{"compound": "Cd(HF₂)₂", "space_group": "Fddd, #70", "method": "r²SCAN+rVV10", "net magnetization [Bohr magnetons per atom]": 0.00}
{"compound": "Ti₄TaC₄", "space_group": "I4/m, #87", "method": "r2SCAN meta-GGA", "net magnetization [Bohr magnetons per atom]": 0.00}
{"compound": "MnZr15O32", "space_group": "P1", "method": "PBE0", "remark": "the magnetic order is undecided", "net magnetization [Bohr magnetons per atom]": 0.06}
{"compound": "Cs2Zr3Te6", "space_group": "C2/m", "method": "r2SCAN meta-GGA", "net magnetization [Bohr magnetons per atom]": 0.00}